Rb₂PtS₂ (Immm) (+3% biaxial strain in the (001) plane, other dimensions held) was studied in HSE06@PBE, where its calculated energy band gap equals 2.16 eV. Within DFT (LDA), MgZnO₂ (P3m1) (+0.5% biaxial strain in the (0001) plane) is found to have a cell parameter a of 3.248 Å, a unit-cell parameter c of 5.038 Å, a ρ of 4.391 g/cm3, an average nearest-neighbour interatomic distance of 1.955 Å, a d_min(Zn–first shell) of 1.961 Å and a maximum distance from Zn to its first-shell neighbors of 1.962 Å. Within HSE06@PBE, SnGeSe2 (Pmc21) (-0.75% biaxial strain in the (001) plane) is found to have a calculated energy band gap of 0.95 eV. SnSiO₄ (Cmmm) (-1% uniaxial strain along [100]) was studied in DFT-PBE, where its total (electronic + ionic) dielectric constant equals 14.5. ZrVTe₈ (P422) was studied in DFT-PBEsol, where its ρ equals 6.775 g/cm3, its average nearest-neighbour interatomic distance equals 2.827 Å, its cell parameter a equals 6.432 Å, its unit-cell parameter c equals 6.891 Å and its ⟨d⟩ from the V site to its 8 NNs equals 2.815 Å. Experimentally, HfS2 (P-3m1) has a band gap of 1.96 eV (n-type). Within GW (G0W0@PBEsol), 1T-HfS2 (P-3m1) (+2% uniaxial strain along [1-100], other dimensions held) is found to have a calculated energy band gap of 1.74 eV. NaBr₂Cl (P4/mmm) was studied in PET-MAD-S 1.6 (machine-learned potential) (remark: without LO-TO splitting), where its highest phonon wavenumber at q = 0 (without LO–TO splitting) equals 287 cm-1. Co2PBr (P-6m2) (-1% biaxial strain in the (0001) plane) was studied in MACE-MPA-0 (machine-learned potential), where its lowest zone-center optical phonon frequency (negative if imaginary) equals 58.10 cm-1. Within PET-OMAD-S (machine-learned potential), In₂GaAl₂Sb₅ (Cm) is found to have an E_f of -0.09 eV atom⁻¹. Sr₂CaTi₃O₉ (P4/mmm) was studied in DFT (r2SCAN), where its ρ equals 4.733 g/cm3, its average nearest-neighbour interatomic distance equals 2.098 Å, its cell parameter a equals 3.889 Å, its unit-cell parameter c equals 11.66 Å and its ⟨d⟩ from the Ti site to its 6 NNs equals 1.944 Å. BaPbSn2O6 (Pmm2) (+1% biaxial strain in the (100) plane) was studied in DFT-PBE (remark: doubtful), where its m_h* (harmonic average over directions) equals 1.302 m₀. Within DFT-PBEsol, cubic perovskite SrNbO3 (Pm-3m) (-2% uniaxial strain along [001]) is found to have a N(E) within ~0.2 eV of E_F of 0.230 states/eV per atom, a strain energy E_s of 6.054 meV/atom and a uniaxial stress (+ tensile, − compressive) of -7.467 GPa.